Within PET-OMAD-S (machine-learned potential), PtAg5 intermetallic (No. 12) is found to have a volume of 16.3 Å3/atom.